First-principles data

scalar-relativistic PBE0 gives a neutral He atom interacting with a neutral Tl atom in vacuum (lowest electronic state found, relative to the separated-atom limit) (remark: not checked against measurements) an interatomic potential energy U(r) at r = 0.35 Å of 750.0 eV, an interatomic potential energy U(r) at r = 0.4 Å of 531.5 eV, an interatomic potential energy U(r) at r = 0.45 Å of 384.5 eV and an interatomic potential energy U(r) at r = 0.5 Å of 283.8 eV. scalar-relativistic LDA gives a neutral Cr atom interacting with a neutral I atom in vacuum (lowest electronic state found, relative to the separated-atom limit) (remark: not checked against measurements) an interatomic potential energy U(r) at r = 1.3 Å of 47.14 eV, an interatomic potential energy U(r) at r = 1.4 Å of 30.86 eV, an interatomic potential energy U(r) at r = 1.5 Å of 19.56 eV, an interatomic potential energy U(r) at r = 1.6 Å of 11.78 eV, an interatomic potential energy U(r) at r = 1.8 Å of 2.838 eV and an interatomic potential energy U(r) at r = 2 Å of -1.220 eV. scalar-relativistic r2SCAN gives a neutral Lu atom interacting with a neutral Bi atom in vacuum (lowest electronic state found, relative to the separated-atom limit) (remark: not checked against measurements) an interatomic potential energy U(r) at r = 1 Å of 339.8 eV and an interatomic potential energy U(r) at r = 1.1 Å of 219.6 eV. scalar-relativistic r2SCAN gives a neutral Mo atom interacting with a neutral Pb atom in vacuum (lowest electronic state found, relative to the separated-atom limit) (remark: not checked against measurements; lacks spin-orbit coupling, which matters here) an interatomic potential energy U(r) at r = 1.1 Å of 191.5 eV, an interatomic potential energy U(r) at r = 1.2 Å of 127.7 eV, an interatomic potential energy U(r) at r = 1.3 Å of 86.24 eV, an interatomic potential energy U(r) at r = 1.4 Å of 58.38 eV, an interatomic potential energy U(r) at r = 1.5 Å of 39.34 eV and an interatomic potential energy U(r) at r = 1.6 Å of 26.10 eV. scalar-relativistic CCSD(T) gives a neutral B atom interacting with a neutral Ti atom in vacuum (lowest electronic state found, relative to the separated-atom limit) (remark: not checked against measurements) an interatomic potential energy U(r) at r = 0.35 Å of 725.4 eV, an interatomic potential energy U(r) at r = 0.4 Å of 520.4 eV, an interatomic potential energy U(r) at r = 0.45 Å of 386.4 eV, an interatomic potential energy U(r) at r = 0.5 Å of 294.1 eV, an interatomic potential energy U(r) at r = 0.6 Å of 174.0 eV and an interatomic potential energy U(r) at r = 0.7 Å of 100.7 eV. scalar-relativistic r2SCAN predicts that a neutral Zr atom interacting with a neutral I atom in vacuum (lowest electronic state found, relative to the separated-atom limit) (remark: not checked against measurements; r2SCAN's free Zr atom has a configuration that isn't the lowest in CCSD(T)) has an interatomic potential energy U(r) at r = 1.8 Å of 10.37 eV, an interatomic potential energy U(r) at r = 2 Å of 2.459 eV, an interatomic potential energy U(r) at r = 2.2 Å of -1.283 eV and an interatomic potential energy U(r) at r = 2.4 Å of -2.932 eV. scalar-relativistic ωB97M-V predicts that a neutral Al atom interacting with a neutral Tl atom in vacuum (lowest electronic state found, relative to the separated-atom limit) (remark: not checked against measurements; lacks spin-orbit coupling, which matters here) has an interatomic potential energy U(r) at r = 1 Å of 133.1 eV, an interatomic potential energy U(r) at r = 1.1 Å of 85.36 eV, an interatomic potential energy U(r) at r = 1.2 Å of 55.70 eV, an interatomic potential energy U(r) at r = 1.3 Å of 36.88 eV, an interatomic potential energy U(r) at r = 1.4 Å of 24.63 eV and an interatomic potential energy U(r) at r = 1.5 Å of 16.45 eV. scalar-relativistic PBE0 gives a neutral He atom interacting with a neutral Cs atom in vacuum (lowest electronic state found, relative to the separated-atom limit) (remark: not checked against measurements) an interatomic potential energy U(r) at r = 0.8 Å of 70.85 eV, an interatomic potential energy U(r) at r = 0.9 Å of 47.63 eV, an interatomic potential energy U(r) at r = 1 Å of 33.17 eV, an interatomic potential energy U(r) at r = 1.1 Å of 23.77 eV, an interatomic potential energy U(r) at r = 1.2 Å of 17.35 eV and an interatomic potential energy U(r) at r = 1.3 Å of 12.76 eV. scalar-relativistic r2SCAN predicts that an isolated system of two neutral cobalt atoms (lowest electronic state found, relative to the separated-atom limit) (remark: not checked against measurements; r2SCAN's free Co atom has a configuration that isn't the lowest in CCSD(T)) has an interatomic potential energy U(r) at r = 1.4 Å of 6.051 eV, an interatomic potential energy U(r) at r = 1.5 Å of 2.538 eV, an interatomic potential energy U(r) at r = 1.6 Å of 0.479 eV, an interatomic potential energy U(r) at r = 1.8 Å of -1.460 eV and an interatomic potential energy U(r) at r = 2 Å of -2.026 eV. scalar-relativistic ωB97M-V predicts that a neutral C atom interacting with a neutral Re atom in vacuum (lowest electronic state found, relative to the separated-atom limit) (remark: not checked against measurements) has an interatomic potential energy U(r) at r = 0.5 Å of 683.6 eV, an interatomic potential energy U(r) at r = 0.6 Å of 379.0 eV and an interatomic potential energy U(r) at r = 0.7 Å of 215.7 eV. scalar-relativistic Hartree-Fock predicts that a neutral S atom interacting with a neutral Bi atom in vacuum (lowest electronic state found, relative to the separated-atom limit) (remark: not checked against measurements) has an interatomic potential energy U(r) at r = 0.3 Å of 7824.2 eV, an interatomic potential energy U(r) at r = 0.35 Å of 5299.3 eV, an interatomic potential energy U(r) at r = 0.4 Å of 3699.9 eV, an interatomic potential energy U(r) at r = 0.45 Å of 2642.7 eV, an interatomic potential energy U(r) at r = 0.5 Å of 1936.1 eV and an interatomic potential energy U(r) at r = 0.6 Å of 1111.9 eV. scalar-relativistic CCSD(T) predicts that a neutral Li atom interacting with a neutral Mo atom in vacuum (lowest electronic state found, relative to the separated-atom limit) (remark: not checked against measurements) has an interatomic potential energy U(r) at r = 1.4 Å of 6.000 eV and an interatomic potential energy U(r) at r = 1.5 Å of 4.702 eV. scalar-relativistic ωB97M-V predicts that a neutral Zr atom interacting with a neutral Tc atom in vacuum (lowest electronic state found, relative to the separated-atom limit) (remark: not checked against measurements) has an interatomic potential energy U(r) at r = 0.3 Å of 10331.7 eV, an interatomic potential energy U(r) at r = 0.35 Å of 7001.3 eV, an interatomic potential energy U(r) at r = 0.4 Å of 4985.1 eV, an interatomic potential energy U(r) at r = 0.45 Å of 3499.2 eV, an interatomic potential energy U(r) at r = 0.5 Å of 2510.5 eV and an interatomic potential energy U(r) at r = 0.6 Å of 1404.2 eV. scalar-relativistic CCSD(T) predicts that a neutral Co atom interacting with a neutral Cu atom in vacuum (lowest electronic state found, relative to the separated-atom limit) (remark: not checked against measurements) has an interatomic potential energy U(r) at r = 0.6 Å of 631.2 eV, an interatomic potential energy U(r) at r = 0.7 Å of 360.4 eV, an interatomic potential energy U(r) at r = 1.1 Å of 48.87 eV, an interatomic potential energy U(r) at r = 1.2 Å of 29.78 eV, an interatomic potential energy U(r) at r = 1.3 Å of 18.47 eV and an interatomic potential energy U(r) at r = 1.5 Å of 6.684 eV. scalar-relativistic LDA predicts that a neutral Li atom interacting with a neutral Kr atom in vacuum (lowest electronic state found, relative to the separated-atom limit) (remark: not checked against measurements) has an interatomic potential energy U(r) at r = 0.35 Å of 674.1 eV, an interatomic potential energy U(r) at r = 0.4 Å of 497.5 eV, an interatomic potential energy U(r) at r = 0.45 Å of 370.7 eV, an interatomic potential energy U(r) at r = 0.5 Å of 278.5 eV, an interatomic potential energy U(r) at r = 0.6 Å of 163.5 eV and an interatomic potential energy U(r) at r = 0.7 Å of 102.5 eV. scalar-relativistic MP2 gives a neutral Zr atom interacting with a neutral Rh atom in vacuum (lowest electronic state found, relative to the separated-atom limit) (remark: not checked against measurements) an interatomic potential energy U(r) at r = 1 Å of 180.2 eV, an interatomic potential energy U(r) at r = 1.1 Å of 106.1 eV, an interatomic potential energy U(r) at r = 1.2 Å of 61.57 eV and an interatomic potential energy U(r) at r = 1.3 Å of 34.12 eV. scalar-relativistic CCSD(T) gives an isolated pair of neutral Ne and Se atoms (lowest electronic state found, relative to the separate atoms) (remark: not checked against measurements) an interatomic potential energy U(r) at r = 0.15 Å of 11265.0 eV, an interatomic potential energy U(r) at r = 0.2 Å of 6529.5 eV, an interatomic potential energy U(r) at r = 0.25 Å of 4169.7 eV, an interatomic potential energy U(r) at r = 0.3 Å of 2739.2 eV, an interatomic potential energy U(r) at r = 0.35 Å of 1859.6 eV and an interatomic potential energy U(r) at r = 0.4 Å of 1302.1 eV. scalar-relativistic ωB97M-V predicts that a neutral Be atom interacting with a neutral N atom in vacuum (lowest electronic state found, relative to the separated-atom limit) (remark: not checked against measurements) has an interatomic potential energy U(r) at r = 0.6 Å of 54.46 eV, an interatomic potential energy U(r) at r = 0.7 Å of 35.20 eV, an interatomic potential energy U(r) at r = 0.8 Å of 21.01 eV, an interatomic potential energy U(r) at r = 0.9 Å of 11.09 eV, an interatomic potential energy U(r) at r = 1 Å of 5.092 eV and an interatomic potential energy U(r) at r = 1.1 Å of 1.711 eV. scalar-relativistic PBE0 predicts that a neutral Ar atom interacting with a neutral Sn atom in vacuum (lowest electronic state found, relative to the separated-atom limit) (remark: not checked against measurements) has an interatomic potential energy U(r) at r = 0.25 Å of 9390.5 eV, an interatomic potential energy U(r) at r = 0.3 Å of 6270.3 eV, an interatomic potential energy U(r) at r = 0.35 Å of 4246.7 eV, an interatomic potential energy U(r) at r = 0.4 Å of 2982.4 eV, an interatomic potential energy U(r) at r = 0.45 Å of 2166.4 eV and an interatomic potential energy U(r) at r = 0.5 Å of 1618.6 eV. scalar-relativistic CCSD(T) predicts that an isolated pair of neutral Nb and Tc atoms (lowest electronic state found, relative to the separate atoms) (remark: not checked against measurements; less sure, as one determinant describes the pair poorly) has an interatomic potential energy U(r) at r = 1.8 Å of -4.854 eV and an interatomic potential energy U(r) at r = 2 Å of -4.913 eV. scalar-relativistic ωB97M-V gives a neutral Cr atom interacting with a neutral Zn atom in vacuum (lowest electronic state found, relative to the separated-atom limit) (remark: not checked against measurements) an interatomic potential energy U(r) at r = 0.6 Å of 625.6 eV, an interatomic potential energy U(r) at r = 0.7 Å of 359.0 eV, an interatomic potential energy U(r) at r = 0.8 Å of 219.3 eV, an interatomic potential energy U(r) at r = 0.9 Å of 138.4 eV, an interatomic potential energy U(r) at r = 1 Å of 88.91 eV and an interatomic potential energy U(r) at r = 1.1 Å of 57.83 eV. scalar-relativistic LDA predicts that an isolated pair of neutral Fe and I atoms (lowest electronic state found, relative to the separate atoms) (remark: not checked against measurements) has an interatomic potential energy U(r) at r = 2.2 Å of -3.457 eV. scalar-relativistic MP2 gives a neutral Cl atom interacting with a neutral Sn atom in vacuum (lowest electronic state found, relative to the separated-atom limit) (remark: not checked against measurements) an interatomic potential energy U(r) at r = 1 Å of 135.7 eV, an interatomic potential energy U(r) at r = 1.1 Å of 90.89 eV, an interatomic potential energy U(r) at r = 1.2 Å of 61.04 eV, an interatomic potential energy U(r) at r = 1.3 Å of 40.35 eV, an interatomic potential energy U(r) at r = 1.4 Å of 25.83 eV and an interatomic potential energy U(r) at r = 1.5 Å of 15.69 eV. scalar-relativistic PBE0 gives a neutral N atom interacting with a neutral In atom in vacuum (lowest electronic state found, relative to the separated-atom limit) (remark: not checked against measurements) an interatomic potential energy U(r) at r = 1 Å of 52.23 eV, an interatomic potential energy U(r) at r = 1.1 Å of 32.42 eV, an interatomic potential energy U(r) at r = 1.2 Å of 19.76 eV, an interatomic potential energy U(r) at r = 1.3 Å of 11.62 eV, an interatomic potential energy U(r) at r = 1.4 Å of 6.456 eV and an interatomic potential energy U(r) at r = 1.5 Å of 3.265 eV. scalar-relativistic r2SCAN gives a neutral Be atom interacting with a neutral Fe atom in vacuum (lowest electronic state found, relative to the separated-atom limit) (remark: not checked against measurements) an interatomic potential energy U(r) at r = 0.1 Å of 7557.7 eV, an interatomic potential energy U(r) at r = 0.125 Å of 5294.0 eV, an interatomic potential energy U(r) at r = 0.15 Å of 3886.9 eV, an interatomic potential energy U(r) at r = 0.2 Å of 2261.2 eV, an interatomic potential energy U(r) at r = 0.25 Å of 1398.4 eV and an interatomic potential energy U(r) at r = 0.3 Å of 908.6 eV. scalar-relativistic LDA predicts that an isolated pair of neutral Cs and Re atoms (lowest electronic state found, relative to the separate atoms) (remark: not checked against measurements) has an interatomic potential energy U(r) at r = 0.9 Å of 503.5 eV, an interatomic potential energy U(r) at r = 1 Å of 319.4 eV and an interatomic potential energy U(r) at r = 1.1 Å of 205.5 eV. scalar-relativistic r2SCAN predicts that a neutral Tc atom interacting with a neutral Pt atom in vacuum (lowest electronic state found, relative to the separated-atom limit) (remark: not checked against measurements; r2SCAN's free Tc atom has a configuration that isn't the lowest in CCSD(T); lacks spin-orbit coupling, which matters here) has an interatomic potential energy U(r) at r = 1.8 Å of 0.621 eV, an interatomic potential energy U(r) at r = 2 Å of -3.144 eV and an interatomic potential energy U(r) at r = 2.2 Å of -4.195 eV. scalar-relativistic r2SCAN gives a neutral Ga atom interacting with a neutral Bi atom in vacuum (lowest electronic state found, relative to the separated-atom limit) (remark: not checked against measurements) an interatomic potential energy U(r) at r = 0.35 Å of 8920.2 eV, an interatomic potential energy U(r) at r = 0.4 Å of 6156.8 eV, an interatomic potential energy U(r) at r = 0.45 Å of 4361.1 eV, an interatomic potential energy U(r) at r = 0.5 Å of 3117.4 eV, an interatomic potential energy U(r) at r = 0.6 Å of 1654.3 eV and an interatomic potential energy U(r) at r = 0.7 Å of 945.6 eV. scalar-relativistic MP2 gives a neutral Re atom interacting with a neutral Pt atom in vacuum (lowest electronic state found, relative to the separated-atom limit) (remark: not checked against measurements; lacks spin-orbit coupling, which matters here) an interatomic potential energy U(r) at r = 1.1 Å of 186.6 eV, an interatomic potential energy U(r) at r = 1.2 Å of 114.3 eV, an interatomic potential energy U(r) at r = 1.3 Å of 69.53 eV, an interatomic potential energy U(r) at r = 1.4 Å of 41.37 eV, an interatomic potential energy U(r) at r = 1.5 Å of 23.76 eV and an interatomic potential energy U(r) at r = 1.6 Å of 12.84 eV. scalar-relativistic r2SCAN gives an isolated pair of neutral Pd and Pt atoms (lowest electronic state found, relative to the separate atoms) (remark: not checked against measurements) an interatomic potential energy U(r) at r = 0.4 Å of 8020.7 eV, an interatomic potential energy U(r) at r = 0.45 Å of 5562.2 eV, an interatomic potential energy U(r) at r = 0.5 Å of 3965.5 eV, an interatomic potential energy U(r) at r = 0.6 Å of 2168.1 eV, an interatomic potential energy U(r) at r = 0.7 Å of 1244.2 eV and an interatomic potential energy U(r) at r = 0.8 Å of 724.4 eV. scalar-relativistic ωB97M-V predicts that an isolated pair of neutral Ar and I atoms (lowest electronic state found, relative to the separate atoms) (remark: not checked against measurements) has an interatomic potential energy U(r) at r = 3.25 Å of 0.011 eV and an interatomic potential energy U(r) at r = 3.5 Å of -0.020 eV. scalar-relativistic ωB97M-V gives a neutral Kr atom interacting with a neutral La atom in vacuum (lowest electronic state found, relative to the separated-atom limit) (remark: not checked against measurements) an interatomic potential energy U(r) at r = 1.4 Å of 62.18 eV, an interatomic potential energy U(r) at r = 1.5 Å of 44.26 eV, an interatomic potential energy U(r) at r = 1.6 Å of 31.43 eV, an interatomic potential energy U(r) at r = 1.8 Å of 15.97 eV, an interatomic potential energy U(r) at r = 2 Å of 8.127 eV and an interatomic potential energy U(r) at r = 2.2 Å of 4.089 eV.